Calculated properties

ωB97M-V//ωB97X-D3(BJ) gives the oxygen-transfer redox reaction Ir(CH2CHCH2)(CO)2(g) + N2O(g) → IrO(CH2CHCH2)(CO)2(g) + N2(g) (remark: this method missed its lab check on transition metals' reaction enthalpies) a ΔH of reaction at 298 K of -45.3 kJ mol⁻¹, a Gibbs free energy change for the reaction at 100 °C and 1 bar of -51.2 kJ mol⁻¹, a Gibbs free energy change for the reaction at 200 °C and 1 bar of -52.6 kJ mol⁻¹, a Gibbs free energy change for the reaction at 300 °C and 1 bar of -54.0 kJ mol⁻¹ and a Gibbs free energy change for the reaction at 400 °C and 1 bar of -55.4 kJ mol⁻¹.
ωB97M-V/C-PCM//B3LYP-D4 predicts that the aqueous cleavage of the Si-N bond of Si(NH2)3-NHSiH3 (a cluster model of silicon nitride) by H3PO4 with H3O⁺ (3 further explicit waters, etchant at 1 mol/L, its parts already together, associative path) (remark: this method missed its lab check) has a ΔG of the reactant complex vs. separated reactants (25 °C) of -30.1 kJ mol⁻¹, an activation free energy from the separated reactants to the first transition state (Si–O bond formation) at 25 °C of -22.7 kJ mol⁻¹, a free energy of intermediate 1 (adduct) at 25 °C with respect to the separated reactants of -98.2 kJ mol⁻¹, a relative free energy of the second transition structure (H transfer) at 25 °C, with the sum of the isolated reactants set to zero of -67.2 kJ mol⁻¹, a second-intermediate free energy referenced to the free reactants (adduct, 25 °C) of -85.1 kJ mol⁻¹ and a ΔG(TS3, Si–O formation) vs. separated reactants at 25 °C of -65.7 kJ mol⁻¹.
PBEsol on r2SCAN geometries predicts that interstitial Sb diffusion in ruthenium monosilicide (RuSi) in Pm-3m (remark: not checked against measurements) has an activation energy for migration in three dimensions of 2.46 eV and a dissolution energy of Sb at the rate-limiting saddle point (reference: bulk antimony) of 11.37 eV.
r2SCAN+rVV10 gives a shorted capacitor of polar (Pca21) Hf0.5Zr0.5O2 (111) between Rh(111) electrodes (6 cation planes thick, ordered alloy, fcc Rh strained to fit the film, abrupt single-domain model, polarization counted from cubic fluorite, with 1/2 O added and 1/2 H added for each outermost cation at its top interface, polarized toward the top interface) (remark: not checked against measurements) an internal electric field along the film normal (positive along the polarization) of 2.7 MV/cm.
G0W0@ωB97X-D3(BJ)//ωB97X-D3(BJ) predicts that gaseous TiCl2(OMe)2 (name: dichlorodimethoxotitanium) (remark: not checked against measurements) has a negative of the energy of occupied level 1 relative to vacuum, counted from the highest, degenerate levels grouped of 11.0 eV, a negative of the energy of occupied level 2 relative to vacuum, counted from the highest, degenerate levels grouped of 11.2 eV, a negative of the energy of occupied level 3 relative to vacuum, counted from the highest, degenerate levels grouped of 11.9 eV, a negative of the energy of occupied level 4 relative to vacuum, counted from the highest, degenerate levels grouped of 11.9 eV, a negative of the energy of occupied level 5 relative to vacuum, counted from the highest, degenerate levels grouped of 12.3 eV and a negative of the energy of occupied level 6 relative to vacuum, counted from the highest, degenerate levels grouped of 12.5 eV.
r2SCAN with HSE06 band edges predicts that a Pt interstitial defect (Pt_i) in Zn4SeS3 in P-43m (an ordered alloy) (remark: a lower state may be missing; spin-orbit coupling matters here, and is left out; less sure for a partly filled d or f shell; the host's gap may be too narrow) has a trap level Et − Ev (+2/+1) of 0.44 eV, a trap depth Ec − Et (+2/+1) of 2.59 eV, a trap level Et − Ev (+1/0) of 0.79 eV and a trap depth Ec − Et (+1/0) of 2.24 eV.
r2SCAN+rVV10 predicts that Mo replacing Al (Mo_Al) in Al2SbAs in P-4m2 (an ordered alloy) has a minimum Mo–As interatomic distance in charge state +1 of 2.51 Å, a Mo dopant offset from the lattice site at q = +1 of 0.12 Å, a minimum Mo–As interatomic distance in charge state 0 of 2.53 Å and a Mo dopant offset from the lattice site at q = 0 of 0.28 Å.
r2SCAN on HSE06 geometries predicts that Ag replacing Hf (Ag_Hf) in HZO (HfZrO4) in Pc (polar orthorhombic phase, Hf and Zr in alternate (001) planes, charge -2, spin 1/2, about C1 symmetry, nucleus: Hf with 7 O at 2.05 to 2.26 Å, 3.7 Å from the atom with the most spin) (remark: hardly checked against measurements for such a metal; the isotropic part lacks core polarization) has a ¹⁷⁷Hf Fermi contact hyperfine interaction of 2.30 MHz and an axial part (A∥ − A_iso)/2 of the ¹⁷⁷Hf hyperfine tensor of 0.88 MHz.
HSE06 (partly with r2SCAN force constants) + T-matrix predicts that interstitial C in MgO in Fm-3m (charge +4) (remark: not checked against measurements; the defect's scattering is probably a little low; a charged defect's resonance can depend on the cell's size) has a lowest resonant phonon-scattering frequency, sharp or broad, from the scattering phase shifts of 4.4 THz.
HISS gives an O vacancy near the interface of orthorhombic Hf0.5Zr0.5O2(100) on amorphous Al2O3 (1.3 Å into the amorphous Al2O3 from interface 1, at a site bonded to 3 Al, Fermi level at the VBM of orthorhombic Hf0.5Zr0.5O2, against O2 molecules) (remark: one site in one model; includes a wider rearrangement of the stack; not converged with the cell's size; a lower structure may be missing; not checked against measurements) an E_f (q = +2) of -2.29 eV.
LAK on r2SCAN geometries predicts that an O atom (neighbours Zn at 1.85 Å (which has 3 O), In at 2.06 Å (4 O), In at 2.10 Å (6 O); 3.24 Å from the defect) at an O vacancy with one H 6.0 Å away (charge 0; as H on metal; the missing O was bonded to 1 In and 2 Ga; the metals nearest to the vacant site are In at 2.0 Å, Zn at 2.2 Å, Ga at 2.5 Å, Ga at 3.0 Å and In at 3.1 Å) in amorphous In-Ga-Zn oxide (In:Ga:Zn = 2:3:1) (remark: a learned potential made the glass; this form is never the stable one in HSE06) has an atomic s spin population ρs in the PAW sphere of 0.007 electrons and an atomic p spin population (PAW sphere) of 0.053 electrons.
r2SCAN gives Ga impurity in zirconium disilicide (ZrSi2) in Cmcm (rich limits set by the pure elements or spontaneous vacancies, ignoring other compounds) (remark: this method missed its lab check) a Q (V_Si mechanism, equilibrium, Zr-rich, from the most stable site) of 1.42 eV and an equilibrium activation energy Q for diffusion via Si vacancies in the Si-rich limit, measured from its lowest-energy site of 2.22 eV.
HSE06 on r2SCAN geometries predicts that a Zn atom (bonded to 4 O at 1.89 to 1.99 Å) in a-Ga-Zn-O (cation ratio Ga:Zn = 2:1) (defect-free, quenched sample 6) (remark: such values missed their lab check; a learned potential made the glass) has a QCC C_Q for Zn-67 of 17.6 MHz.
r2SCAN+rVV10 predicts that the band of the skeletal bend at CH bonded to two C and Ru (mixed with the bend of CH bonded to two C and Ru; the 2nd highest in wavenumber of 4 such; one mode per cell) at the reacting site after the step RuCp2 → C10H9Ru* + H* (RuCp2 dissociates at a C-H bond of a ring) on clean Ru(0001) (1.0 nm² cell) (remark: such values missed their lab check in r2SCAN+rVV10; the product may have lower forms) has an ω_harm of 804 1/cm.
HSE06 gives Ag replacing Ca (Ag_Ca) in fluorite calcium fluoride (remark: this charge state isn't settled) a minimum Ag–F interatomic distance in charge state +2 of 2.17 Å, an Ag dopant offset from the lattice site at q = +2 of 0.00 Å, a minimum Ag–F interatomic distance in charge state +1 of 2.12 Å, an Ag dopant offset from the lattice site at q = +1 of 0.00 Å, a minimum Ag–F interatomic distance in charge state 0 of 2.18 Å and an Ag dopant offset from the lattice site at q = 0 of 0.00 Å.
r2SCAN predicts that Si (Fd-3m) with Zn on 1.56% of the Si sites (7.7×10²⁰ cm⁻³) (periodic array of neutral dopants, at the undoped r2SCAN lattice, no spin-orbit coupling) (remark: not checked against measurements) has a valence band maximum minus Fermi energy for the pristine crystal with an equal number of holes in the rigid-band picture of 0.396 eV and an electronic density of states at EF from the undoped band structure, held rigid with the same number of valence band holes of 6.3e+21 per eV per cm³.
r2SCAN gives one oxygen atom introduced into the amorphous W39Si23N38 structure (in one cell, at the highest saddle of the easiest endless path, with nearby atoms Si 1.70, Si 1.81, N 2.34 Å away, without zero-point energy) (remark: not checked against measurements; for H in metallic glasses such barriers are mostly above the measured ones; a learned potential made the glass) an activation energy of permeability (per atom, from triplet-state O2 gas) of -0.51 eV.
r2SCAN gives an In atom (bonded to 5 O; 3.84 Å from the defect) at an O vacancy (charge +2; the missing O was bonded to 1 In and 2 Ga; nearest metals In at 2.1 Å, Ga at 2.2 Å, Ga at 2.4 Å, Ga at 3.0 Å and Ga at 3.7 Å) in amorphous In-Ga oxide (In:Ga = 1:2) (remark: such values missed their lab check, which had only other elements; a learned potential made the glass; includes a lasting rearrangement of the glass) a QCC C_Q for In-115 of 186 MHz and a quadrupolar asymmetry parameter ηQ of 0.49.
PBE0-D3(BJ)//ωB97X-D3(BJ) gives the exchange reaction ZrH2F2(g) + AlH3(g) → ZrH3F(g) + AlH2F(g) (remark: not checked against measurements) a ΔH of reaction at 298 K of 56.3 kJ mol⁻¹.
optB88-vdW on rev-vdW-DF2 geometries gives an ordered monolayer of the carboxylic acid C8H8O2 (R-COOH → RCOO* + H*, R = benzyl, H* on a surface anion) on bare rutile TiO2(110) (3.49 molecules per nm², 2 per cell) (remark: this kind of calculation missed its lab check; sensitive to the slab's thickness; such changes were mostly too negative) a change in work function after coating, taken as the vacuum-level step with band bending neglected of -1.00 eV.
ωB97M-V/SMD//B3LYP-D4 gives the aqueous cleavage of the Ge-Ge bond of Ge(OGeH3)3-GeH3 (a cluster model of germanium under its native oxide) by F⁻ (3 further explicit waters, etchant at 1 mol/L, associative path) (remark: this method missed its lab check; the vibrations don't confirm a saddle) a ΔE‡_elec (separated reactants → TS3, Ge–O bond formation) of 60.5 kJ mol⁻¹.
RPBE at r2SCAN's lattice gives the H–vacancy complex (H_i–V_O) in argutite (germania) (charge +1, C2v symmetry, local vibrational mode: the highest of 3) (remark: the H fills the vacancy) a harmonic vibrational wavenumber of 1294 1/cm.
PBEsol gives the band of the Ga-O stretch of O bonded to Ga, Hf, In and Zn (mixed with the Zn-O stretch of O bonded to Ga, Hf, In and Zn; one mode per cell) at the reacting site after the step O-HfCl3* + H2O → O-HfCl2(OH)* + HCl (earlier: HfCl4 binds at O-H and loses Cl as HCl) on a-InGaZnO4 (6.9 OH/nm²) (1.2 nm² cell) (remark: one small patch, and a learned potential made the glass; other bonds also changed, which the equation doesn't show; the product may have lower forms) a d_avg of the bonds involved in the stretching mode of 1.944 Å.
RPBE//r2SCAN+rVV10 gives the etch step (*Ge)GeF3 + HCl(g) → *GeH + GeClF3(g) (HCl breaking the last Ge-Ge back bond; once the site has reacted with 2 F2) on Ge(100)-(2×1), with one F on each dimer atom (1.28 nm² cell) (remark: not checked against measurements; a better way to the gas may need less; may include the relief of strain in an etched pit; other bonds change too) an energy required to desorb the volatile reaction product of -0.28 eV.
a mean-field microkinetic model on RPBE//rev-vdW-DF2 (worse than guessing on published processes) predicts that two-step thermal ALD of Rh on Rh(100), with a (cyclopentadienyl)dicarbonylrhodium dose followed by an O3 dose (doses: 10 Pa for 2 s then 100 Pa for 10 s, with 5 s purges) (remark: this model missed its lab check; the precursor already loosens a ligand as it lands; the model has no sink for the precursor's carbon, so any that stays limits growth; saturation is unsure, as dense layers rebuild the surface; self-limited growth) has a net per-cycle Rh growth at 200 °C of 3.2 atoms/nm² and a net per-cycle Rh growth at 300 °C of 2.8 atoms/nm².
r2SCAN predicts that an O atom (bonded to 3 In; 2.82 Å from the defect) at interstitial H (charge -1; as H on metal; nearest metals In at 1.8 Å, In at 1.9 Å, Zn at 2.2 Å, Zn at 3.5 Å and In at 3.5 Å) in a-In-Zn-O (cation ratio In:Zn = 5:1) (remark: not checked against measurements; a learned potential made the glass; usually not the lowest form at this charge; without the cell's charged background, about 0.2 eV higher per unit of positive charge; with the core hole its sign may differ) has a ΔEB(O 1s, initial state) with respect to the pristine-film O average of -0.78 eV and an O 1s binding energy shift without final-state effects, relative to the same atom in the absence of the defect of -0.33 eV.
PBEsol on HSE06 geometries predicts that the La–C complex (La_Al–C_O) in alpha-aluminum oxide in R-3c (charge +1, spin 1/2, about C1 symmetry, nucleus: Al with 4 O at 1.75 to 2.14 Å and 1 C at 1.94 Å, 1.94 Å from the atom with the most spin) (remark: this charge is never the stable one) has a net spin within the atom's Voronoi cell of 0.030 electrons.
ωB97X-D3(BJ) predicts that the transition state of the gas-phase protolysis Al(CH3CH(CH3)O)(CH3)2 + PH3 → Al(CH3CH(CH3)O)(CH3)(PH2) + CH4 (singlet path) has an Al-C distance (breaking bond) of 2.08 Å, a bond order (Mayer) of the Al–C bond undergoing cleavage of 0.70, a H-P distance (breaking bond) of 1.77 Å, a bond order (Mayer) of the H–P bond undergoing cleavage of 0.45, an Al-P distance (forming bond) of 2.50 Å and a Mayer bond order of the forming Al-P bond of 0.54.
transition-state theory on rev-vdW-DF2 with r2SCAN+rVV10's prefactor predicts that a single Fe atom adsorbed on clean orthorhombic NiSi(010) (Pnma axes, b shortest) (remark: the same calculation in r2SCAN+rVV10 missed its lab check on barriers; probably depends on the cell's size; functionals disagree on its spin; the thin slab distorts; the surface is metastable, as it has a lower form) has an adatom hop rate per path along the second-easiest diffusion direction at 25 °C of 1.8e-20 s⁻¹, an adatom hop rate per path along the second-easiest diffusion direction at 100 °C of 6.4e-14 s⁻¹, an adatom hop rate per path along the second-easiest diffusion direction at 250 °C of 1.9e-06 s⁻¹ and an adatom hop rate per path along the second-easiest diffusion direction at 400 °C of 0.026 s⁻¹.
RPBE-D3(0) on r2SCAN+rVV10 geometries predicts that one N2 molecule on free-standing monolayer 1H-MoS2, vacancy of one Mo plus all six S neighbours (remark: r2SCAN+rVV10 missed its lab check on the few such cases measured; the empty opening is metastable; the gas bonds to the opening on its way, and may stay there; the molecule can also react with the sheet; partly strain, at r2SCAN+rVV10's lattice constant) has a ΔETS for permeation (vs. free gas) of 0.131 eV and a through-plane migration barrier (physisorbed state → TS) of 0.273 eV.
r2SCAN+rVV10 predicts that an isolated slab with 5 metal-atom layers built from bulk antipolar Pbca ZrO2 in the (211) orientation (indexed on a 10.1 × 5.3 × 5.1 Å cell, at -3% biaxial strain, bare) (remark: this method missed its lab check) has a cation layer 1–2 spacing change vs. bulk (layer 1 at surface, avg. of both sides) of 2.0 % and a cation layer 2–3 spacing change vs. bulk (layer 1 at surface, avg. of both sides) of 0.4 %.
TASK on r2SCAN geometries gives α-Ga2O3 (R-3c) containing 1.3×10²¹ cm⁻³ substitutional Sn on Ga sites (3.12% site fraction) (periodic array of neutral dopants, at the undoped r2SCAN lattice, no spin-orbit coupling) (remark: not checked against measurements) a folding-corrected band slope dE/dk at the Fermi surface relative to the undoped band's of 0.97, a spectral weight retained by the unfolded band at EF of 87 %, a Sn character of the band at the Fermi surface of 9.4 % and a Fermi-surface band character from the original atom on the dopant site, before substitution of 1.7 %.